DFT results

Y diffusion along the coincidence interface of Rh(111) with O-terminated α-quartz SiO2(0001), matched at 13:4 surface cells, rotated by 13.9°, SiO2 strained by -1.5% and -1.5%
functional: RPBE
remark: the same calculation in r2SCAN missed its lab check; an idealized interface; metastable, as the host can rebuild around the defect; the defect probably lies lower away from the interface
diffusion barrier of the Y interstitial or interstitialcy along [1̄01]: 3.23 eV
diffusion barrier of the Y interstitial or interstitialcy along [12̄1]: 3.23 eV